With r2SCAN linear response, we obtain for trigonal Mn₄Ca₂As₃P [P3̄m1] (transition: Néel) a Curie-Weiss temperature by linear response of -1997 K.